We ran PBE+D3(BJ) on WMo3S6Se2 (Cm) (at 6 GPa) and found that its cell volume per atom is 16.5 A^3/atom.